DFT results

orthorhombic Rh2Ni (space group Immm, orthorhombic) was studied in r2SCAN+SOC, where its magneto-crystalline anisotropy energy density K_MCA equals 2.21 MJ/m³, its E_MCA equals 0.18 meV per magnetic atom, its magnetocrystalline anisotropy field μ₀H_A equals 11 T, its dimensionless magnetic hardness (κ) equals 3.19 and its theoretical limit of the magnetic energy product (BH)_max equals 54 kJ/m³.